First-principles data

Task: estimate the ωB97M-V/SMD//B3LYP-D4 result for the aqueous cleavage of the Si-O bond of SiH-O at a corner of the cage Si4O6, whose other corners bear H (a cluster model of hydrogen silsesquioxane) by water (helped by H3PO4) (associative pathway, 3 additional explicit waters, etchant concentration 1 mol/L) (remark: this method missed its lab check).
Answer: Gibbs energy ΔG of the 2nd intermediate (addition complex) relative to the infinitely separated reactants at 25 °C 39.8 kJ mol⁻¹

Task: estimate the r2SCAN-D4/SMD//B3LYP-D4 result for the aqueous cleavage of the Si-N bond of Si(NHSiH3)(OH)2-NHSiH3 (a cluster model of silicon nitride) by HF with H3O⁺ (3 further explicit waters, etchant at 1 mol/L, its parts already together, associative path) (remark: this method missed its lab check).
Answer: Gibbs energy ΔG of the 2nd intermediate (addition complex) relative to the infinitely separated reactants at 25 °C -19.6 kJ mol⁻¹, relative Gibbs energy of TS2 (hydrogen transfer, 25 °C, separated reactants as zero) -15.7 kJ mol⁻¹ and ΔG(separated reactants → adduct IM3) at 25 °C -42.0 kJ mol⁻¹

Task: estimate the PBE0-D3(BJ)/SMD//B3LYP-D4 result for the Si-O bond cleavage of Si(OH)₃-OH by aqueous HF together with H₃PO₄ (reactants plus 3 explicit H2O, preformed etchant complex conc. 1 M, associative mechanism) (remark: this method missed its lab check).
Answer: Gibbs energy ΔG of the 2nd intermediate (addition complex) relative to the infinitely separated reactants at 25 °C 16.7 kJ mol⁻¹ and ΔG(separated reactants → adduct IM3) at 25 °C 21.2 kJ mol⁻¹